Q: What does r2SCAN+rVV10 give for KLaHgBr6 (space group P-31c, #163)?
A: The electric field gradient Vzz at K is 0.018 ×10²¹ V/m², the K-site field-gradient asymmetry parameter is 0.00, the K NQCC (absolute value) is 0.026 MHz, the highest K NQR frequency is 0.013 MHz, the electric field gradient Vzz at La is 0.75 ×10²¹ V/m² and the La-site field-gradient asymmetry parameter is 0.00.

Task: estimate the r²SCAN result for Rh2TiSb (space group I4/mmm).
Answer: electric field gradient Vzz at Rh 0.47 ×10²¹ V/m², Rh-site field-gradient asymmetry parameter 0.04, electric field gradient Vzz at Ti 0.16 ×10²¹ V/m², Ti-site field-gradient asymmetry parameter 0.26, Ti NQCC (absolute value) 0.970 MHz and highest Ti NQR frequency 0.206 MHz